Computed values

According to r2SCAN, HfTa2TiN2 (space group Pm) has a density of states N(E) averaged over approximately EF ± 0.2 eV of 0.289 states/eV per atom, a Drude plasma energy ħω_p averaged over directions of 2.972 eV and a product of resistivity and electron mean free path, averaged over directions of 23.96 10⁻¹⁶ Ω m².

According to r²SCAN+D4, BaLaCuSe4 (space group I4mm) has a density of states N(E) averaged over approximately EF ± 0.2 eV of 0.258 states/eV per atom.

At the LDA level, Ag2Al (space group C2/c) (on the lattice of Ag2In) shows a density of states N(E) averaged over approximately EF ± 0.2 eV of 0.329 states/eV per atom.

According to r2SCAN, ZnCuTeF (space group P4/nmm) has a density of states N(E) averaged over approximately EF ± 0.2 eV of 0.279 states/eV per atom.

At the HSE06 level, ZrTa2MoSi2 (space group Cm) shows a density of states N(E) averaged over approximately EF ± 0.2 eV of 0.418 states/eV per atom.

At the vdW-DF3-opt2 level, Zr2TiVN4 (space group P3m1) (in the unit cell of Zr2TiNbN4) shows a density of states N(E) averaged over approximately EF ± 0.2 eV of 0.571 states/eV per atom.

According to rMS-RPBEl, Mg2Ge3 (space group Pnnm) has a density of states N(E) averaged over approximately EF ± 0.2 eV of 0.350 states/eV per atom.

According to PBEsol, YCuSi (space group P-62m) has a density of states N(E) averaged over approximately EF ± 0.2 eV of 0.161 states/eV per atom, a GH of 63.01 GPa, a VRH-averaged elastic modulus E of 157.6 GPa, an elastic constant C11 of 162.1 GPa, an elastic constant C12 of 67.94 GPa and an elastic constant C13 of 73.69 GPa.

According to PBEsol, Ir4Ni (space group R-3m) (-2% (0001) biaxial strain) has a density of states N(E) averaged over approximately EF ± 0.2 eV of 1.158 states/eV per atom, an energy relative to the unstrained structure of 28.30 meV per atom and an average of the two in-plane principal stresses (tension taken as positive) of -17.66 GPa.

At the HSE06 level, WPtCu (space group P4/nmm) (+2% biaxial strain in the (110) plane) shows a density of states N(E) averaged over approximately EF ± 0.2 eV of 0.337 states/eV per atom, an energy relative to the unstrained structure of 8.603 meV per atom and an average of the two in-plane principal stresses (tension taken as positive) of 4.570 GPa.

According to LDA, LiMoOsAl (space group F-43m) (-1.2% biaxial strain in the (001) plane) has a density of states N(E) averaged over approximately EF ± 0.2 eV of 0.130 states/eV per atom, an energy relative to the unstrained structure of 3.342 meV per atom and an average of the two in-plane principal stresses (tension taken as positive) of -3.255 GPa.

At the LDA level, V2Se (space group P4/nmm) (in the unit cell of Ta2Se) shows a density of states N(E) averaged over approximately EF ± 0.2 eV of 0.883 states/eV per atom.

According to HISS, L12 TiPd3 (space group Pm-3m) (+1.5% biaxial strain in the (111) plane) (remark: doubtful: the average over energy may be far from the value at the Fermi level itself, and can even change the other way) has a density of states N(E) averaged over approximately EF ± 0.2 eV of 0.306 states/eV per atom.

According to HSE12, Si4C3Ge (space group P-43m) (under 16 GPa pressure) has a density of states N(E) averaged over approximately EF ± 0.2 eV of 0.062 states/eV per atom.

According to r²SCAN+rVV10, IrGe2 (space group Fm-3m) has a density of states N(E) averaged over approximately EF ± 0.2 eV of 0.397 states/eV per atom, a Drude plasma energy ħω_p averaged over directions of 6.431 eV and a product of resistivity and electron mean free path, averaged over directions of 10.69 10⁻¹⁶ Ω m².

According to HSE06+D3(BJ), TaReS3Te (space group P3m1) has a density of states N(E) averaged over approximately EF ± 0.2 eV of 0.453 states/eV per atom, a GH of 48.64 GPa, a VRH-averaged elastic modulus E of 119.6 GPa, an elastic constant C11 of 193.6 GPa, an elastic constant C12 of 46.29 GPa and an elastic constant C13 of 22.70 GPa.

According to LDA, Au2Si (space group Fm-3m) has a density of states N(E) averaged over approximately EF ± 0.2 eV of 0.368 states/eV per atom and a Fermi velocity averaged over the Fermi surface of 11.36 10⁵ m/s.

In the lab, unstrained MnCo2Ge (L21, Fm-3m) shows an ordered moment of 3.6 μB (for Mn). At the PBEsol level, MnCo2Ge (space group Fm-3m) (-4.5% biaxial strain in (001), no Poisson relaxation) shows a density of states N(E) averaged over approximately EF ± 0.2 eV of 0.367 states/eV per atom, a Fermi velocity averaged over the Fermi surface of 4.468 10⁵ m/s, a degree of spin polarisation around EF of 53.34 %, a highest spin moment of any atom of 2.873 Bohr magnetons, an energy relative to the unstrained structure of 80.28 meV per atom and an average of the two in-plane principal stresses (tension taken as positive) of -28.24 GPa.

At the r2SCAN level, In4AsP2Te (space group Cmmm) shows a density of states N(E) averaged over approximately EF ± 0.2 eV of 0.306 states/eV per atom.

According to HISS, ScZr2MgN (space group P4/mmm) (+0.8% (001) biaxial strain) has a density of states N(E) averaged over approximately EF ± 0.2 eV of 0.364 states/eV per atom, an energy relative to the unstrained structure of 2.233 meV per atom and an average of the two in-plane principal stresses (tension taken as positive) of 2.360 GPa.

At the LDA (VWN) level, InN (space group P-6m2) shows a density of states N(E) averaged over approximately EF ± 0.2 eV of 0.214 states/eV per atom and a Fermi velocity averaged over the Fermi surface of 3.821 10⁵ m/s.

According to r2SCAN, Y2AuZn (space group P4/mmm) has a density of states N(E) averaged over approximately EF ± 0.2 eV of 0.598 states/eV per atom and a Fermi velocity averaged over the Fermi surface of 4.391 10⁵ m/s.

According to AM05, LaAuGa2 (space group R-3m) (+3% biaxial strain in the (0001) plane, other dimensions held) has a density of states N(E) averaged over approximately EF ± 0.2 eV of 0.464 states/eV per atom, a Fermi velocity averaged over the Fermi surface of 5.454 10⁵ m/s, an energy relative to the unstrained structure of 24.68 meV per atom and an average of the two in-plane principal stresses (tension taken as positive) of 5.950 GPa.

At the r2SCAN level, NaAu (space group Cmcm) shows a density of states N(E) averaged over approximately EF ± 0.2 eV of 0.239 states/eV per atom and a Fermi velocity averaged over the Fermi surface of 11.00 10⁵ m/s.

According to r²SCAN-L, HfZrPtN (space group P-6m2) has a density of states N(E) averaged over approximately EF ± 0.2 eV of 0.750 states/eV per atom.

According to rSCAN, ZrNiGe (space group P4/nmm) has a density of states N(E) averaged over approximately EF ± 0.2 eV of 0.483 states/eV per atom.

According to r2SCAN, V3Al (space group Cmmm) has a density of states N(E) averaged over approximately EF ± 0.2 eV of 1.154 states/eV per atom, a Fermi velocity averaged over the Fermi surface of 2.780 10⁵ m/s, a Drude plasma energy ħω_p averaged over directions of 4.910 eV and a product of resistivity and electron mean free path, averaged over directions of 7.300 10⁻¹⁶ Ω m².

According to PBEsol, PdSe2F (space group C2221) (+3% uniaxial strain along [100], other dimensions held) has a density of states N(E) averaged over approximately EF ± 0.2 eV of 0.545 states/eV per atom, an energy relative to the unstrained structure of 4.120 meV per atom and a uniaxial stress (tension positive) of 2.337 GPa.

At the SOGGA level, WTiPd4 (space group P4/mmm) shows a density of states N(E) averaged over approximately EF ± 0.2 eV of 0.820 states/eV per atom.

According to r2SCAN, PbSiGe2 (space group C2/m) (+3% uniaxial strain along [010]) has a density of states N(E) averaged over approximately EF ± 0.2 eV of 0.051 states/eV per atom, an energy relative to the unstrained structure of 6.291 meV per atom and a uniaxial stress (tension positive) of 2.558 GPa.

At the rev-vdW-DF2 level, Y4RuZn3 (space group P4/mmm) (in the unit cell of Y4RuCu3) shows a density of states N(E) averaged over approximately EF ± 0.2 eV of 0.869 states/eV per atom.

At the HSE12s+SOC level, CaLaCd2 (space group Fm-3m) shows a density of states N(E) averaged over approximately EF ± 0.2 eV of 0.584 states/eV per atom and a Fermi velocity averaged over the Fermi surface of 5.576 10⁵ m/s.